compound, symmetry, method, optical absorption per unit volume of a small spherical particle in water between 400 and 700 nm [μm²/μm³], optical absorption per unit volume of a small spherical particle in water between 700 and 1350 nm [μm²/μm³]
intermetallic ZrRhPd, Cmmm, r²SCAN, 8.8, 3.3